We ran HSE06 hybrid DFT on a (100)-oriented surface of LaPd6Te2 (space group No. 107) (4.1 Å thick film) and found that its N(E) within ~0.2 eV of E_F is 0.417 states/eV per atom. We ran BEEF-vdW on a (11-20)-oriented surface of Nb4AuSiC2 (space group No. 187) (7.9 Å thick film) (remark: doubtful: it includes the strain energy of another functional's geometry) and found that its surface energy per unit area is 2.3 J m⁻². When a neutral Ti_Zr center in Zr2TiNi4Sb4 (space group No. 121) (simulation box of 33 atoms) is calculated with HSE06 hybrid DFT, the calculated largest gap near E_F is 0.725 eV and the calculated electronic gap between occupied and empty levels is 0.725 eV. When Hf4Zn2In5 (space group No. 10) is calculated with r2SCAN meta-GGA, the volume is 20 Å³ per atom. We ran PET-OMat-S (machine-learned potential) on Co3NiAl3 (space group No. 160) and found that its E_f is -0.1 eV/atom. We ran r2SCAN meta-GGA on a (11-20)-oriented surface of Sc4C2SSe (space group No. 187) (6.9 Å thick film) and found that its nearest-neighbor distance averaged over all atoms is 2.266 angstrom, its height difference between the highest and lowest nuclei in the film is 6.139 angstrom and its shortest interatomic distance is 2.114 angstrom. When a 2D form of HfSeTe (space group No. 6) (2 monolayers) is calculated with MS-B86bl, the work function is 4.8 eV. When Ti3Ni2Si4 (space group No. 12) is calculated with r2SCAN meta-GGA, the volume is 14 Å³ per atom. When a (10-10)-oriented surface of Ra2SrPo3 (space group No. 164) (4.4 Å thick film) is calculated with DFT (PBEsol), the electron affinity is 4.2 eV. We ran r2SCAN meta-GGA on a Ti_Sc center in YScCu2Ga2 (space group No. 164) (1-in-6 replacement) and found that its ΔE_sub is 0.6 eV. We ran DFT-LDA on Y3IrCuNiAl3 (space group No. 174) (remark: doubtful: it includes the strain energy of another functional's geometry) and found that its formation energy referenced to the P-62m phases of Y3IrNi2Al3 and Y3IrCu2Al3 is -3.726 meV atom⁻¹. We ran r2SCAN meta-GGA on the (11-20) surface of Ca4Ag2InGa (space group R-3m) (10.4 Å film) and found that its surface energy per unit area is 0.7 J m⁻².